DFT results

the third transition state in the aqueous oxidation of the Ge-Si bond of Ge(SiH3)(OH)2-SiH3 (a cluster model of SiGe) by H2O2 with F⁻ (3 further explicit waters, etchant at 1 mol/L, its parts already together, multistep oxidation; at this point: Si-F breaks) was studied in B3LYP-D4/C-PCM, where its Ge–Si distance to the leaving group equals 5.916 Å and its modulus of the imaginary frequency ω_i equals 100 cm-1.

Within B3LYP-D4/C-PCM, the first transition state in the aqueous oxidation of the Ge-Si bond of GeH(GeH3)2-SiH3 (a cluster model of SiGe) by HO2⁻ (3 further explicit waters, etchant at 1 mol/L, multistep oxidation; at this point: Si-O forms) is found to have a Ge–Si distance to the leaving group of 2.390 Å and a modulus of the imaginary frequency ω_i of 73 cm-1.

Within B3LYP-D4/C-PCM, the third transition state in the aqueous cleavage of the Ge-Si bond of Ge(SiH3)(OH)2-SiH3 (a cluster model of SiGe) by water (helped by NH3) (3 further explicit waters, etchant at 1 mol/L, associative path; at this point: H transfer) is found to have a Ge–Si distance to the leaving group of 4.098 Å and a modulus of the imaginary frequency ω_i of 1106 cm-1.

the first transition state for cleavage of the Ge–Si bond in the SiGe cluster model Ge(OH)3-SiH3 by HF2⁻ in aqueous solution (3 further explicit waters, etchant at 1 mol/L, associative path; at this point: Ge-F forms) was studied in B3LYP-D4/C-PCM, where its Ge–Si distance to the leaving group equals 2.375 Å, its modulus of the imaginary frequency ω_i equals 80 cm-1, its internuclear distance of the nascent Ge–F bond equals 2.477 Å and its attack angle relative to the bond to the leaving group equals 73 deg.